Simulation summary

Q: What does r2SCAN+rVV10 give for tetragonal (P4mm) BaTiO<sub>3</sub>(001) sandwiched between RuO<sub>2</sub>-terminated SrRuO<sub>3</sub>(001) electrodes under short-circuit conditions (single-domain BaO-terminated slab at -1% biaxial misfit strain, 17 cation layers thick, cubic perovskite SrRuO<sub>3</sub> constrained to the slab's in-plane lattice, abrupt contacts, polarization directed away from the contact where layer numbering starts) (remark: not checked against measurements)?
A: The out-of-plane polar cation–anion displacement in cation layer 7 is 0.09 angstrom, the out-of-plane polar cation–anion displacement in cation layer 8 is 0.12 angstrom, the out-of-plane polar cation–anion displacement in cation layer 9 is 0.09 angstrom, the out-of-plane polar cation–anion displacement in cation layer 10 is 0.12 angstrom, the out-of-plane polar cation–anion displacement in cation layer 11 is 0.09 angstrom and the out-of-plane polar cation–anion displacement in cation layer 12 is 0.12 angstrom.

Q: What does r2SCAN+rVV10//rev-vdW-DF2 give for the reaction Ru(EtCp)* + H* → Ru* + EtCpH* on Ru(0001) (EtCpH: 1-ethylcyclopentadiene) (remark: the same calculation in rev-vdW-DF2 missed its lab check; the saddle has no imaginary mode on a rigid slab; the saddle is only one stage's, and another may be higher; DFT didn't follow the whole path)?
A: The activation energy E<sub>a</sub> (reference: reactants adsorbed separately) is 1.76 eV.

Q: What does HSE06-D3(BJ)//r2SCAN+rVV10 give for the etch step *ZrF5 + *O + HF(g) + HF(g) → *ZrF5-F + *O-H + HF(g) (HF splitting its H-F bond over ZrF5 and O, with a second HF as the proton's relay) on fluorinated monoclinic ZrO2(-111), with 18.0 F per nm² (simulation cell of 1.33 nm²) (remark: other bonds change too; the saddle covers only a later part of the step; the surface is metastable, as it has a lower form)?
A: The computed HOMO–LUMO gap of the thin slab at the transition state, including surface states is 5.68 eV.

Task: estimate the ωB97M-V//ωB97X-D3(BJ) result for gaseous MoClBr2⁻ (anion of: dibromochloromolybdenum).
Answer: multiplicity of the electronic ground state 5

Q: What does HSE06 ΔSCF on r2SCAN+rVV10 geometries give for an O atom (in OH; bonded to H, and to 2 Hf of the surface) of reacted acetic acid (split into C2H3O (on Hf and O) and OH (on Hf)) on clean monoclinic HfO<sub>2</sub>(001) surface (adsorbate coverage of 0.95 per nm²) (remark: its lab check passed, but had no case like this; the surface is metastable, as it has a lower form; other products may be lower)?
A: The O 1s binding energy (referenced to the vacuum level of the adsorbate-free surface, calibrated to one measured line) is 537.12 eV and the O 1s chemical shift referenced to the substrate's own O 1s line is 1.08 eV.

Task: estimate the r2SCAN+rVV10 result for a C atom (bonded to 3 H and Si; C-Si 1.86 Å; one of 2 alike) of intact adsorbed SiMe3(NMe2) on dried amorphous SiO2, with strained, exposed Si and 1.4 free OH per nm² (coverage 0.69 per nm²) (remark: one small patch, and a learned potential made the glass; the surface is metastable, as it has a lower form).
Answer: bond distance R(C–H) 1.09 angstrom and z coordinate relative to the highest non-hydrogen atom of the slab without adsorbate 1.9 angstrom

Task: estimate the r2SCAN on r2SCAN+rVV10 geometries result for La-for-Hf substitution at the (010)-plane 180° ferroelectric domain wall in o-phase (Pca2_1) HfO<sub>2</sub> (no sign change of the tetragonal X<sub>2</sub>⁻ mode, polar layers in register, net charge -1, defect at fractional position (0, 0, 0) of the nonpolar parent, wall area 53 Å² per defect, wall migration by the shift-inside path (O stays in its cation tetrahedron)) (remark: not checked against measurements; uncorrected for its images' field, which can attract the wall).
Answer: migration barrier for the domain-wall step through the defect, easier direction 0.075 eV, energy barrier for the domain wall to step through the defect in the harder direction 0.456 eV, largest overall uphill energy for the domain wall to get past the defect, easier of the two directions 0.528 eV and overall energy barrier for the domain wall to pass the defect, harder direction 0.651 eV

Task: estimate the DD-r2SCAN result for the complex formed by zinc-site lithium and interstitial fluorine (Li<sub>Zn</sub>–F<sub>i</sub>) in GaInO<sub>4</sub>Zn (space group P2/m, #10) (cation-ordered structure, lowest-energy configuration for each charge state) (remark: the pair may not be bound; not checked against measurements).
Answer: relaxation volume for q = -2, E<sub>F</sub> at the VBM 4.8 Å^3, Ω<sub>rel</sub> for q = -2 with E<sub>F</sub> at the conduction-band minimum -2.5 Å^3, biaxial strain coefficient of the formation energy ((001) plane, tensile strain positive) in charge state -2, Fermi energy at the valence-band maximum -270 meV/% and dE_f/dε (uniaxial stress ∥ [100], tensile ε > 0, q = -2, E<sub>F</sub> = E<sub>VBM</sub>) -57 meV/%

Task: estimate the harmonic transition-state theory on r2SCAN+rVV10//rev-vdW-DF2 result for the step in which adsorbed CHCHCHCHCH and adsorbed O react to give adsorbed CHCHCCHCH and adsorbed OH on Ni(111) (remark: the same calculation in rev-vdW-DF2 missed its lab check on barriers).
Answer: log10 k<sub>fwd</sub> (s⁻¹ per site, unit coverages) at 200 °C 3.6, log10 k<sub>fwd</sub> (s⁻¹ per site, unit coverages) at 300 °C 5.3, log10 k<sub>fwd</sub> (s⁻¹ per site, unit coverages) at 400 °C 6.5 and log₁₀(k_−1/s⁻¹), reverse step, per site with θ = 1 for each reacting adsorbate, T = 300 °C 2.6

Q: What does GGA-PBEsol give for Ge<sub>2</sub>Li<sub>7</sub> (space group Cmmm, #65) (relaxed using the r2SCAN functional, c the shortest axis and b the longest)?
A: The v<sub>F</sub> (Fermi-surface average) is 5.91 ×10⁵ m/s.

Q: What does ωB97M-V/SMD//B3LYP-D4 give for the intermediate in the aqueous cleavage of the Si-O bond of SiH2(OH)-OSiH3 (a cluster model of hydrogen silsesquioxane) by water (helped by H3PO4) (3 further explicit waters, etchant at 1 mol/L, associative path; at this point: adduct)?
A: The Wiberg bond index (WBI) for the Si-O bond to the departing group is 0.60, the q<sub>IAO</sub>(central Si) is 1.34 e and the IAO charge on the leaving O is -1.02 e.

Task: estimate the LAK on r2SCAN geometries result for an In atom (neighbours O at 2.09, 2.10, 2.12, 2.15 and 2.20 Å; nearest metal Zn at 2.87 Å; 2.54 Å from the defect) at interstitial H (charge 0; as H on metal; nearest metals Zn at 2.2 Å, In at 2.5 Å, In at 2.6 Å, In at 2.9 Å and Zn at 3.0 Å) in amorphous In-Zn-O with In:Zn = 1:2 (remark: a learned potential made the glass; the structure isn't a minimum in HSE06; this form is never the stable one in HSE06).
Answer: N<sub>s</sub>↑ − N<sub>s</sub>↓ in the atom's PAW sphere -0.004 electrons, l = 1 projected spin population in the atom's PAW augmentation sphere -0.004 electrons and n<sub>d</sub>↑ − n<sub>d</sub>↓ in the atom's PAW sphere 0.002 electrons

Task: estimate the r2SCAN+rVV10 result for the etch reaction HfF4(s) + 4 Hhfac(g) → Hf(hfac)4(g) + 4 HF(g) of bulk solid HfF<sub>4</sub> (space group C2/c).
Answer: energy change of the overall reaction per etched atom 2.00 eV

Q: What does rev-vdW-DF2 give for H adatom on the Mo(110) surface with an initial NH areal density of 7.1 nm⁻² (in-plane cell area 1.12 nm²) (remark: the layer has a lower arrangement that the search missed; the search may have missed a lower arrangement of the layer)?
A: The net Bader charge of the adsorbate is -0.44 e, the work function shift upon adsorption is -0.01 eV and the ω<sub>max</sub> of the adsorbate (harmonic) is 1181 cm^-1.

Task: estimate the r2SCAN+rVV10 with PBEsol's Born charges and ε∞ result for rutile TiO2 with 1 Nd for Ti and 1 F for O in 8 formula units (lowest arrangement found, stress-free, space group P1, the ideal rutile cell's axes a ≤ b, single domain at 0 K and fixed strain) (remark: this method missed its lab check; the rutile cell is partly reconstructed; the cell is polar, so this may be a frozen ferroelectric's response; undoped rutile TiO2 comes out much too soft).
Answer: large-signal permittivity along c over ±1 MV/cm 51.4, induced dipole moment per unit volume at 1 MV/cm along +c or −c, whichever is dielectrically stiffer 4.34 μC/cm², stored energy density at 1 MV/cm along c (stiffer field polarity) 2.15 J/cm³, electric polarisation induced by a 1 MV/cm field in the more polarisable sense of the c axis 4.57 μC/cm² and dielectric energy storage density at 1 MV/cm along the more polarizable of the +c and −c directions 2.30 J/cm³

Task: estimate the HSE06 on r2SCAN geometries result for a Ga atom (bonded to 5 O; 3.85 Å from the defect) at interstitial H (charge +1; as a hydroxyl; nearest metals In at 2.5 Å, In at 2.6 Å, Ga at 2.6 Å, In at 2.6 Å and In at 2.7 Å) in amorphous In-Ga-O with In:Ga = 2:1 (remark: such values missed their lab check; a learned potential made the glass).
Answer: ⁷¹Ga quadrupolar coupling constant C_Q -8.1 MHz